Simulation summary

CsCl-type OsHf (211) surface by DFT (r2SCAN) -> surface energy σ 3.08 J m⁻²
Bi2PtLu6 (21-30) surface in P-62m by DFT (r2SCAN) -> surface energy σ 0.99 J m⁻²
Ag3NdTe3 (0001) surface in R-3 by DFT (r2SCAN) -> surface energy σ 0.35 J m⁻²
Zn4Y3Si4 (011) surface in Immm by DFT (r2SCAN) -> surface energy σ 1.00 J m⁻²
GaNdBaO4 (211) surface in I4mm by DFT (r2SCAN) -> surface energy σ 1.08 J m⁻²
GaLaSe2 (11-1) surface in Pm by DFT (r2SCAN) -> surface energy σ 0.56 J m⁻²
AlNiTm4 (211) surface in F-43m, no spin by DFT (r2SCAN) -> surface energy σ 1.35 J m⁻²
Ni3Fe4 (02-1) surface in P-1 by DFT (r2SCAN) -> surface energy σ 2.30 J m⁻²
MgLi6 (21-30) surface in R-3 by DFT (r2SCAN) -> surface energy σ 0.58 J m⁻²
In3Mg4 (001) surface in Immm by DFT (r2SCAN) -> surface energy σ 0.62 J m⁻²
In2CuCa (010) surface in Cmcm by DFT (PBEsol) -> surface energy σ 0.74 J m⁻²
TlSe-type InTlSe2 (110) surface by r2SCAN+rVV10 (remark: may be polar) -> surface energy σ 0.72 J m⁻²
NiMg3Si3 (001) surface in C2/m, no spin by DFT (r2SCAN) -> surface energy σ 0.72 J m⁻²
SbB3O6 (11-1) surface in C2 by r2SCAN+rVV10 -> surface energy σ 0.87 J m⁻²
CoFeMg (211) surface in Imma by DFT (r2SCAN) -> surface energy σ 1.76 J m⁻²
TaScB4 (112) surface in Immm by DFT (r2SCAN) -> surface energy σ 2.88 J m⁻²